DFT results

r²SCAN with HSE06 band edges predicts that Cl on O's site in Lu6WO12 (R-3) (site 18f at 0.03 0.18 0.89, in the growth that favours it most) (remark: further charges may be stable) has a formation energy in the +1 charge state with the Fermi level at the valence band maximum of -1.25 eV.

r²SCAN with HSE06 band edges predicts that Cl on O's site in Hg2(AsO4)F (C2/c) (site 8f at 0.14 0.3 0.36, in equilibrium with the phases into which the crystal would decompose) has a formation energy in the +1 charge state with the Fermi level at the valence band maximum of -0.21 eV.

r²SCAN with HSE06 band edges predicts that the point defect Ni_Te in Ba1 Ge1 O6 Te1 (P6̄c2) (growth conditions most conducive to defect formation) (remark: further charges may be stable) has a formation energy in the +1 charge state with the Fermi level at the valence band maximum of 3.59 eV, a formation energy in the 0 charge state with the Fermi level at the valence band maximum of 4.44 eV, a formation energy in the -1 charge state with the Fermi level at the valence band maximum of 6.15 eV, a formation energy in the -2 charge state with the Fermi level at the valence band maximum of 8.77 eV and a formation energy in the -3 charge state with the Fermi level at the valence band maximum of 13.76 eV.

r²SCAN with HSE06 band edges gives the point defect F_O in Wadsley–Roth Nb₉O₂₁(PO₄) (I4̄) (at (0.18, 0.78, 0.02), Wyckoff 8g, synthesis conditions most conducive to this defect) (remark: further charges may be stable; By its imaginary polar vibration the perfect crystal would distort at 0 K, and these numbers are for the undistorted form) a formation energy in the +1 charge state with the Fermi level at the valence band maximum of -3.48 eV and a formation energy in the 0 charge state with the Fermi level at the valence band maximum of 0.20 eV.

r²SCAN with HSE06 band edges gives the point defect La_Ba in barytocalcite BaCa(CO₃)₂ (growth conditions most conducive to defect formation) a formation energy in the +1 charge state with the Fermi level at the valence band maximum of -2.51 eV, a formation energy in the 0 charge state with the Fermi level at the valence band maximum of 2.60 eV, a formation energy in the -1 charge state with the Fermi level at the valence band maximum of 6.99 eV, a formation energy in the -2 charge state with the Fermi level at the valence band maximum of 12.98 eV and a formation energy in the -3 charge state with the Fermi level at the valence band maximum of 19.37 eV.

r²SCAN with HSE06 band edges predicts that Ni on Ti's site in Pb2ZrTiO6 (R3m) (in the growth that favours it most) has a formation energy in the +2 charge state with the Fermi level at the valence band maximum of 1.07 eV.

r²SCAN with HSE06 band edges predicts that the point defect Ca_Zn in petedunnite (CaZnSi₂O₆) (growth conditions most conducive to defect formation) has a formation energy in the 0 charge state with the Fermi level at the valence band maximum of 0.64 eV.

r²SCAN with HSE06 band edges gives V on Y's site in Y2Si2O7 (P21/m) (in the growth that favours it most) (remark: further charges may be stable) a formation energy in the +2 charge state with the Fermi level at the valence band maximum of -2.67 eV, a formation energy in the +1 charge state with the Fermi level at the valence band maximum of -1.24 eV, a formation energy in the 0 charge state with the Fermi level at the valence band maximum of 1.26 eV and a formation energy in the -1 charge state with the Fermi level at the valence band maximum of 5.57 eV.

r²SCAN with HSE06 band edges predicts that the point defect Oᵢ in LiNbO3-type LiTaO₃ (growth conditions most conducive to defect formation) has a formation energy in the +4 charge state with the Fermi level at the valence band maximum of -1.24 eV, a formation energy in the +3 charge state with the Fermi level at the valence band maximum of -0.90 eV and a formation energy in the +2 charge state with the Fermi level at the valence band maximum of -0.04 eV.

r²SCAN+rVV10 with HSE06 band edges predicts that N on Se's site in rock-salt SrSe (Fm-3m) (in the growth that favours it most) has a formation energy in the +3 charge state with the Fermi level at the valence band maximum of 1.14 eV.

r²SCAN with HSE06 band edges gives the point defect Pr_Sr in Ga1 Nb1 O6 Sr2 (I4/m) (growth conditions most conducive to defect formation) (remark: further charges may be stable) a formation energy in the 0 charge state with the Fermi level at the valence band maximum of 1.03 eV.

r²SCAN with HSE06 band edges predicts that Al on Ge's site in Sr3GeO5 (P4/ncc) (in the growth that favours it most) (remark: further charges may be stable) has a formation energy in the 0 charge state with the Fermi level at the valence band maximum of 0.50 eV and a formation energy in the -1 charge state with the Fermi level at the valence band maximum of 1.55 eV.

r²SCAN with HSE06 band edges gives the point defect Pbᵢ in O3 Pb1 Zr1 (Pbam) (growth conditions most conducive to defect formation) a formation energy in the +2 charge state with the Fermi level at the valence band maximum of 0.16 eV.

r²SCAN with HSE06 band edges gives the point defect F_O in triclinic WO₃ (2i site at (0.28, 0.26, 0.73), under the growth conditions most favorable for the defect) (remark: further charges may be stable) a formation energy in the 0 charge state with the Fermi level at the valence band maximum of -0.03 eV.

r²SCAN with HSE06 band edges gives Ti on Al's site in Al2SiO5 (Pnnm) (site 4e at 0 0 0.24, in the growth that favours it most) a formation energy in the 0 charge state with the Fermi level at the valence band maximum of 0.61 eV.

r²SCAN+rVV10 with HSE06 band edges predicts that the point defect Nb_Ti in Ba4 Sb4 Ti1 (P4₂/nmc) (growth conditions most conducive to defect formation) (remark: further charges may be stable) has a formation energy in the -1 charge state with the Fermi level at the valence band maximum of 2.37 eV.